DFT results

CO$_2$ phase I, at 1.5 GPa
functional: HSEsol
calculated direct band gap: 8.628 eV